Simulation summary

We ran DFT-PBEsol on Al(In)^× (site 1 of 3) in AlIn3O6 in R3, no. 146 (supercell of 40 atoms) and found that its mean radial shift ⟨Δr⟩ of the defect's first neighbours (negative if inward) is -0.170 Å and its greatest distance moved by any host atom is 0.227 Å.